Calculations on an H on metal at interstitial H (charge -1) in amorphous indium gallium oxide with an atomic In:Ga ratio of 1:2 with r2SCAN (remark: such values missed their lab check, which had only other elements; a learned potential made the glass; some sites include a lasting rearrangement of the glass; most sites probably have a lower form) yield an average absolute quadrupolar coupling constant C_Q of H-2, 6 sites bonded to 2 In of 0.060 MHz, a mean abs(C_Q) of ²H over 3 sites coordinated by 2 In and 1 Ga of 0.042 MHz and a mean abs(C_Q) of ²H over 10 sites coordinated by 1 In and 1 Ga of 0.059 MHz.

With r2SCAN, we obtain for an H on metal at an O vacancy holding one H (charge -1; with two electrons trapped on metals) in amorphous indium zinc oxide with an atomic In:Zn ratio of 1:1 (remark: such values missed their lab check, which had only other elements; a learned potential made the glass; most sites may ionize in a larger cell; some sites aren't minima in HSE06; most sites are probably less stable than at charge +1) a mean magnitude of the ²H quadrupolar coupling constant C_Q over 18 sites of 0.056 MHz, an unsigned quadrupolar coupling C_Q of the ²H nucleus, lowest value among 18 sites of 0.033 MHz, an unsigned quadrupolar coupling C_Q of the ²H nucleus, greatest value among 18 sites of 0.073 MHz, a standard deviation (1σ) of the magnitude of the ²H quadrupolar coupling constant C_Q over 18 sites of 0.013 MHz, an average absolute quadrupolar coupling constant C_Q of H-2, 3 sites bonded to 2 In of 0.064 MHz and a mean abs(C_Q) of ²H over 4 sites coordinated by 1 In and 1 Zn of 0.058 MHz.

Calculations on a hydroxyl's H at interstitial H (charge +1) in amorphous InGaZnO_x (In/Ga/Zn molar ratio 2/1/3) with HSE06 on r2SCAN geometries (remark: such values missed their lab check, which had only other elements; a learned potential made the glass; some sites include a lasting rearrangement of the glass) yield a size of the quadrupole coupling C_Q of ²H (mean over the 5 sites where its O is bonded to 1 In, 1 Ga and 1 Zn) of 0.250 MHz, a mean abs(C_Q) for ²H over the 5 sites whose O is coordinated to 1 In + 2 Zn of 0.203 MHz and a mean magnitude of the nuclear quadrupole coupling constant C_Q of ²H over the 5 sites whose O is bonded to 3 Zn of 0.230 MHz.